crystal, space group, case, theory, energy of substitution [eV]
CaCdF4, P4/mmm, "Na_Cd, 1 in 4", PBE, 1.3